## La2Hf2O7 in the amorphous state, reaction Hf-O + NH3 → Hf-NH2 + H-O of one molecule with one Hf-O bond, at one 1.99 Å bond picked for a low product, with the attacked Hf bonded to 5 O, and the leaving O to 2 Hf and 2 La at angles of 95°, 124° and 127° to the bond
PBE0-D3(BJ) on r2SCAN+rVV10 geometries results
remark: barely checked against measurements; a learned potential made the glass; other bonds change too; probably about 0.2 eV too low, to judge by coupled cluster on molecules; the search is unsure in glasses with a metal; the attacked bond doesn't fully break; a higher saddle may lie on the way
transition-state energy (relative to the free gas and the empty glass): 0.82 eV

## rocksalt-structured AlN with 4.17% of its cation sites taken by Be and 4.17% by Ge, no applied stress, one SQS realization with cell contents Al44Be2Ge2N48
HSE06 on r2SCAN+rVV10 geometries results
remark: this method missed its lab check
calculated band gap (counting any defect levels): 4.50 eV

## supported 2-atom Rh cluster on adsorbate-free C54-TiSi2(001), most stable structure found, including reactions with the surface
DFT-PBEsol results
remark: the same calculation in r2SCAN+rVV10 missed its lab check; may include a change of the surface itself; it reacts with the surface, and a lower structure may well be missing; the thin slab distorts; the surface is metastable, as it has a lower form
binding energy per atom against isolated adatoms (positive if bound): 0.32 eV
energy per atom relative to the bulk metal: -1.59 eV
binding energy per atom against free atoms (positive if bound): 8.27 eV

## F-terminated Si0.5Ge0.5(100)-(2×1) surface with one F per dimer atom, etch step (*Si)GeF3 + F(g) → *Si• + GeF4(g) (F• breaking the last Ge-Si back bond, from the Ge side; once the site has reacted with 2 F2), at a site where one Ge atom starts bonded to F at 1.70, F at 1.75, F at 1.75, F at 2.28, Si at 2.37 Å, 1.22 nm² cell
r2SCAN+rVV10 results
remark: not checked against measurements; one random arrangement of the alloy
reaction energy (from the separated reactants to the separated products): -2.61 eV

## ZB BeO containing 4.17% magnesium (cation basis), no applied stress, one SQS realization with cell contents Be46Mg2O48
r2SCAN+rVV10 results
remark: not checked against measurements
energy relative to the wurtzite phase: 18.1 meV per formula unit

## GaAl7N8 (space group Cm), nitrogen-site selenium (Se_N), ordered alloy, site 4b, coordination 3 Al + 1 Ga, mean host bond length 1.90 Å
DFT-r2SCAN results
remark: a lower state may be missing
unpaired electrons (charge +1): 0.0
unpaired electrons (charge 0): 1

## reaction H2* → 2 H* on Al-terminated γ-TiAl(110) precovered with 4.4 N(CH3)2 per nm², 1.37 nm² surface supercell
RPBE//rev-vdW-DF2 results
remark: not checked against measurements
reaction energy (each species adsorbed separately): -1.32 eV

## the reaction H2O* + Cl* → HCl* + OH* on Mo(110) precovered with 8.9 Cl per nm², 1.12 nm² cell
harmonic transition-state theory on rev-vdW-DF2 results
remark: this method missed its lab check on clean surfaces' barriers; the layer rearranges into a higher form than its reference, and a lower one may exist
log10 of the forward rate constant in s⁻¹ (200 °C, per site at unit coverages): 4.0
log10 of the forward rate constant in s⁻¹ (300 °C, per site at unit coverages): 4.9
log10 of the forward rate constant in s⁻¹ (400 °C, per site at unit coverages): 5.5
log10 of the backward rate constant in s⁻¹ (300 °C, per site at unit coverages): 5.0

## interstitial hydrogen near the interface between amorphous Al2O3 and the underlying amorphous Si3N4, site in a-Al2O3 at 0.5 Å from interface no. 2, bound to 1 O in the +1 state and to 2 Al in the -1 state, Fermi energy at the a-Si3N4 valence band edge, vs. H2 molecules
DFT-r2SCAN results
remark: one site in one model; the H stays a proton, with its electrons on the stack's own atoms; not checked against measurements
formation energy (charge 0): 2.82 eV

## O vacancy with added 2 H near the interface of SiO2 on Si0.75Ge0.25(110) strained to Si, depth in a-SiO2 = 0.3 Å, relative to interface 1
DFT-r2SCAN results
remark: one site in one model; shallow levels aren't counted
stable charge across the gap of Si0.75Ge0.25: 0.00 e

## amorphous indium gallium zinc oxide with an atomic ratio of In:Ga:Zn = 1:1:2, Zn atom (bonded to 4 O; 3.77 Å from the defect) at an O vacancy (charge +2; the missing O was bonded to 2 In, 1 Ga and 1 Zn; nearest metals In at 2.3 Å, Zn at 2.5 Å, Ga at 2.8 Å, In at 2.8 Å and Ga at 3.0 Å)
DFT-r2SCAN results
remark: not checked against measurements; a learned potential made the glass; without the cell's charged background, about 0.2 eV higher per unit of positive charge; with the core hole its sign may differ
initial-state Zn 1s binding-energy shift (relative to its element's mean in the defect-free film): -0.12 eV
initial-state Zn 1s binding-energy shift (relative to the same atom without the defect): -0.08 eV

## amorphous indium gallium zinc oxide with an atomic ratio of In:Ga:Zn = 10:1:1, O atom (bonded to 3 In and 1 Ga; 3.79 Å from the defect) at an O vacancy with one H 3.1 Å away (charge -1; as H on metal; the missing O was bonded to 4 In; the metals nearest to the vacant site are In at 1.7 Å, In at 1.9 Å, In at 2.2 Å, In at 3.1 Å and In at 3.7 Å)
LAK on r2SCAN geometries results
remark: such values missed their lab check; a learned potential made the glass; it may ionize in a larger cell; metals trap two of the electrons, and in HSE06 such forms are almost never as stable as charge +1
quadrupole coupling C_Q of ¹⁷O: -1.95 MHz

## aqueous H2O2 with HF oxidizing the Ge-Ge bond of the germanium model cluster GeH(GeH3)(OH)-GeH3, stepwise oxidation mechanism, with 3 additional explicit waters, etchant as a preformed complex at 1 M
PBE0-D3(BJ)/SMD//B3LYP-D4 results
remark: this method missed its lab check; no saddle was found, so a constrained structure stands in for it
Gibbs energy of the first transition state relative to the separated reactants (Ge-O forms and H transfer, 25 °C): 59.3 kJ/mol

## complex of one oxygen vacancy and 2 hydrogen atoms near the a-ZrO2/a-Al2O3 interface, depth in a-Al2O3 = 0.1 Å, relative to interface 1
DFT-HSE06 results
remark: one site in one model; not checked against measurements
binding energy (positive if bound) relative to 2 free H atoms (Fermi level at the CBM of amorphous ZrO2): 5.46 eV

## M-phase (P21/c) ZrO2 (-101) film with 8 layers of metal ions and vacuum on both sides, H2O uptake: 4 per 35 Å² per face
one-shot HSE06 on r2SCAN+rVV10 orbitals and geometries results
remark: the same calculation in r2SCAN+rVV10 missed its lab check
surface energy (mean of both faces, relative to the crystal and free H2O at 0 K): -0.45 J/m2

## TiN(100) (clean surface), Cl atom (bonded to Ti of the surface) of the adsorbed product of the step SiCl3* → SiCl2* + Cl* (earlier: Si2Cl6 dissociates at its bond to SiCl3; SiCl3 = trichlorosilyl), surface coverage 0.86 nm⁻²
r2SCAN+rVV10 results
remark: the program warned about the relaxation's electronic state; the product may have lower forms
bond length Cl-Ti (to the surface): 2.31 Å
height above the adsorbate-free surface's top heavy atom: 2.4 Å

## insertion NiCl2(g) + SiHCl(g) → Ni(SiHCl2)Cl(g)
PW6B95-D3(BJ)//ωB97X-D3(BJ) results
remark: the same calculation in ωB97M-V missed its lab check on activation energies; spin-contaminated; part of the path wasn't followed, so the barrier may be higher
transition-state enthalpy at 298 K (relative to the separated reactants, singlet path): -96.5 kJ/mol

## reaction chd* → cyclo[CH2CHCHCHCHCH]* + H* on Ir(111) precovered with 2.5 Me-amd per nm², 1.61 nm² cell, Me-amd: N,N'-dimethylacetamidinate, chd: 1,3-cyclohexadiene
harmonic transition-state theory on rev-vdW-DF2 results
remark: this method missed its lab check on clean surfaces' barriers; any barrier to entering the layer is left out; may be too fast, as any rise to the separated fragments isn't counted
log10 of the reaction probability per collision from the gas (300 °C, if the layer doesn't block it): 0.0

## Sn at the Mo/TaN coincidence phase boundary, (110) plane of Mo against the Ta-terminated (0001) plane of WC-type TaN, solute coverage 1 atom per 1.05 nm², 15:14 coincidence cell, 0.4° rotation, TaN strained 1.4% and -0.7%
RPBE results
remark: the same calculation in r2SCAN missed its lab check; an idealized interface, with no sites tried inside the TaN
Rice-Wang change in the work of separation per solute atom (negative if embrittling) (solute on the Mo fracture surface): -1.96 eV

## reaction of adsorbed Hf(NH)Cl4 to give adsorbed Hf(HCl)NCl3 on a slab of HfN(100) terminated by Hf/N
RPBE//rev-vdW-DF2 results
remark: this method puts whole depositions too far uphill
reaction energy (each species adsorbed separately): 2.30 eV

## (CH3)2NNH2* → N(CH3)2* + NH2* on the Rh(111) surface with 1.9 (EtCp) nm⁻² preadsorbed, 1.57 nm² surface supercell
r2SCAN+rVV10//rev-vdW-DF2 results
remark: the same calculation in rev-vdW-DF2 missed its lab check on clean surfaces' barriers; any barrier to entering the layer is left out; the slab's lower magnetic state isn't used
energy of the transition state relative to the gas-phase reactant: -0.96 eV

## a Si vacancy near the interface of SiO2 on Si(111), 3.8 Å into the Si from interface 2, at a site bonded to 4 Si, Fermi level at the VBM of Si, against Si
DFT-r2SCAN results
remark: one site in one model; a nearby site is lower; a lower state of another sort isn't counted; not checked against measurements
formation energy (charge +1): 3.97 eV
formation energy (charge -1): 4.46 eV

## bare (100)-oriented ZrN surface, ordered monolayer of the thiol C4H10S (R-SH → RS* + ½ H2, R = butyl), 3.82 molecules per square nanometre, with 2 in the computational cell
rev-vdW-DF2 results
remark: not checked against measurements
reaction energy per molecule (from the uncoated surface and the gas, negative if favourable): -2.14 eV
reaction energy per area (from the uncoated surface and the gas, negative if favourable): -8.2 eV/nm²
work function of the uncoated surface: 2.73 eV

## α-Al2O3, aluminum-site tantalum (Ta_Al), net spin moment: 2 μB for charge 0, 3 μB for charge -1
DFT-HSE06 results
remark: such barriers missed their lab check, and real ones can be far lower
classical capture barrier from the configuration-coordinate curves (electron capture at charge 0): 0.02 eV
Marcus capture barrier (electron capture at charge 0): 0.02 eV